When orthorhombic chromium(II) chloride (No. 36) is calculated with r2SCAN+D3(BJ) (remark: not the ground state; doubtful: two programs disagree under rVV10), the largest on-site spin moment is 3.593 μ_B. Experimentally, CrCl2 (distorted rutile, Pnnm) has an ordered moment of 3.86 μB (for Cr). When trigonal lead manganese chloride (PbMn$_{2}$Cl$_{6}$) (No. 162) is calculated with HSE06, the largest on-site spin moment is 4.573 μ_B.